DFT results

HfPtSi [F-43m] (+2% strain applied along the [001] axis) was studied in PBE0, where its calculated E_gap equals 2.4 eV.
MgSnN2 (magnesium tin nitride) [I-42d] was studied in PET-MAD-S 1.6 (machine-learned potential), where its bulk modulus K equals 131 GPa.